Computed values

Ba₂PbB₆O₁₂ (R-3) | r2SCAN | boron 2p occupation number per atom 1.1 | B 2p-band center vs. VBM (occupied states) -5.61 eV | oxygen 2p occupation number per atom 5.0 | O 2p-band center vs. VBM (occupied states) -3.59 eV
Mg5Rh2Au (Pbam) | r2SCAN | rhodium 4d occupation number per atom 9.0 | centre of gravity of the occupied Rh 4d states with respect to the Fermi energy -1.98 eV | gold 5d occupation number per atom 9.8 | centre of gravity of the occupied Au 5d states with respect to the Fermi energy -5.51 eV
Cu2GeO3 (Cc) | r2SCAN | copper 3d occupation number per atom 9.7 | Cu 3d-band center vs. VBM (occupied states) -1.35 eV | germanium 4s occupation number per atom 0.6 | Ge 4s-band center vs. VBM (occupied states) -10.09 eV | germanium 4p occupation number per atom 1.0 | Ge 4p-band center vs. VBM (occupied states) -7.04 eV
Dy₄CrGa₁₂ (Im-3m) | r2SCAN | gallium 4p occupation number per atom 2.0 | centre of gravity of the occupied Ga 4p states with respect to the Fermi energy -3.23 eV
CeRhAs (Pnma) | r2SCAN | arsenic 4s occupation number per atom 1.5 | As 4s-band center vs. VBM (occupied states) -11.31 eV | arsenic 4p occupation number per atom 3.6 | As 4p-band center vs. VBM (occupied states) -3.37 eV
Ba₂Sr₂Y₂Cu₆O₁₃ (Fmm2) | r2SCAN+U | oxygen 2p occupation number per atom 5.2 | O 2p-band center vs. VBM (occupied states) -2.59 eV
NaLi3U2Se6 (C2/m) | r2SCAN | uranium 6d occupation number per atom 2.4 | uranium 5f occupation number per atom 2.9 | centre of gravity of the occupied U 5f states with respect to the Fermi energy -1.10 eV | selenium 4p occupation number per atom 4.7 | centre of gravity of the occupied Se 4p states with respect to the Fermi energy -2.72 eV
ScCuAs₂ (P4/nmm) | r2SCAN | scandium 3d occupation number per atom 1.9 | centre of gravity of the occupied Sc 3d states with respect to the Fermi energy -2.52 eV | copper 3d occupation number per atom 9.7 | centre of gravity of the occupied Cu 3d states with respect to the Fermi energy -3.19 eV | arsenic 4s occupation number per atom 1.7 | centre of gravity of the occupied As 4s states with respect to the Fermi energy -11.24 eV
Ca₂Rh₃IrSn₄ (P-4m2) | r2SCAN | tin 5p occupation number per atom 2.8 | centre of gravity of the occupied Sn 5p states with respect to the Fermi energy -3.32 eV
Gd₂CBr (P6₃/mmc) | r2SCAN | bromine 4p occupation number per atom 5.3 | centre of gravity of the occupied Br 4p states with respect to the Fermi energy -6.38 eV
Y₃InS (Cmcm) | r2SCAN+rVV10 | sulfur 3p occupation number per atom 4.5 | centre of gravity of the occupied S 3p states with respect to the Fermi energy -5.21 eV
CsK₂LaI₆ (R3) | r2SCAN+rVV10 | cesium 5p occupation number per atom 6.0 | Cs 5p-band center vs. VBM (occupied states) -7.02 eV | potassium 3p occupation number per atom 6.0 | K 3p-band center vs. VBM (occupied states) -12.36 eV | lanthanum 5d occupation number per atom 1.7 | lanthanum 4f occupation number per atom 0.2
Y₂MgIn₃ (Fmmm) | r2SCAN | yttrium 4d occupation number per atom 2.2 | centre of gravity of the occupied Y 4d states with respect to the Fermi energy -1.72 eV | indium 5s occupation number per atom 1.1 | centre of gravity of the occupied In 5s states with respect to the Fermi energy -6.06 eV | indium 5p occupation number per atom 2.5 | centre of gravity of the occupied In 5p states with respect to the Fermi energy -2.51 eV
C₁₀H₁₀Cl₂N₂S₂Zn (C2/c) | r2SCAN+rVV10 | carbon 2p occupation number per atom 2.7 | C 2p-band center vs. VBM (occupied states) -5.39 eV | sulfur 3p occupation number per atom 4.5 | S 3p-band center vs. VBM (occupied states) -1.94 eV | chlorine 3p occupation number per atom 5.7 | Cl 3p-band center vs. VBM (occupied states) -1.91 eV
Ta₂V₃Mo₄ (C2/m) | r2SCAN | tantalum 5d occupation number per atom 4.1 | centre of gravity of the occupied Ta 5d states with respect to the Fermi energy -2.05 eV | vanadium 3d occupation number per atom 3.8 | centre of gravity of the occupied V 3d states with respect to the Fermi energy -1.41 eV | molybdenum 4d occupation number per atom 5.3 | centre of gravity of the occupied Mo 4d states with respect to the Fermi energy -2.31 eV
Mo₃AuN (Pm-3m) | r2SCAN | molybdenum 4d occupation number per atom 5.0 | centre of gravity of the occupied Mo 4d states with respect to the Fermi energy -2.81 eV | gold 5d occupation number per atom 9.5 | centre of gravity of the occupied Au 5d states with respect to the Fermi energy -5.46 eV | nitrogen 2p occupation number per atom 4.0 | centre of gravity of the occupied N 2p states with respect to the Fermi energy -6.75 eV
caesium hexafluoronickelate(IV) (Fm-3m) | r2SCAN+U | cesium 5p occupation number per atom 6.0 | Cs 5p-band center vs. VBM (occupied states) -3.78 eV | nickel 3d occupation number per atom 7.7 | Ni 3d-band center vs. VBM (occupied states) -3.16 eV | fluorine 2p occupation number per atom 5.6 | F 2p-band center vs. VBM (occupied states) -1.28 eV
Ba₆RhPdAg₂ (P2₁/c) | r2SCAN | barium 5p occupation number per atom 6.0 | centre of gravity of the occupied Ba 5p states with respect to the Fermi energy -14.18 eV | rhodium 4d occupation number per atom 9.1 | centre of gravity of the occupied Rh 4d states with respect to the Fermi energy -1.80 eV | palladium 4d occupation number per atom 9.7 | centre of gravity of the occupied Pd 4d states with respect to the Fermi energy -2.83 eV
RbKPdH2 (I4mm) | r2SCAN | hydrogen 1s occupation number per atom 1.4 | H 1s-band center vs. VBM (occupied states) -3.23 eV
Sc₆Ir₂Ga (Immm) | r2SCAN | scandium 3d occupation number per atom 1.8 | centre of gravity of the occupied Sc 3d states with respect to the Fermi energy -1.75 eV | iridium 5d occupation number per atom 8.1 | centre of gravity of the occupied Ir 5d states with respect to the Fermi energy -3.14 eV | gallium 4s occupation number per atom 1.3 | centre of gravity of the occupied Ga 4s states with respect to the Fermi energy -6.37 eV
Nd₂PdGa₁₂ (P4/nbm) | r2SCAN | neodymium 5d occupation number per atom 2.2 | centre of gravity of the occupied Nd 5d states with respect to the Fermi energy -2.69 eV | palladium 4d occupation number per atom 9.2 | centre of gravity of the occupied Pd 4d states with respect to the Fermi energy -4.33 eV | gallium 4s occupation number per atom 1.0 | centre of gravity of the occupied Ga 4s states with respect to the Fermi energy -6.67 eV
Tb5Rh4Ge10 (P4/mbm) | r2SCAN | germanium 4p occupation number per atom 2.7 | centre of gravity of the occupied Ge 4p states with respect to the Fermi energy -3.12 eV
RbTl2I3 (I4/mmm) | r2SCAN+rVV10 | rubidium 4p occupation number per atom 6.0 | Rb 4p-band center vs. VBM (occupied states) -10.14 eV | thallium 6s occupation number per atom 2.0 | Tl 6s-band center vs. VBM (occupied states) -4.08 eV | thallium 6p occupation number per atom 0.9 | iodine 5p occupation number per atom 5.4
RhPt₆Au (P4/mmm) | r2SCAN | rhodium 4d occupation number per atom 8.1 | centre of gravity of the occupied Rh 4d states with respect to the Fermi energy -2.85 eV | platinum 5d occupation number per atom 8.9 | centre of gravity of the occupied Pt 5d states with respect to the Fermi energy -3.31 eV | gold 5d occupation number per atom 9.7 | centre of gravity of the occupied Au 5d states with respect to the Fermi energy -4.42 eV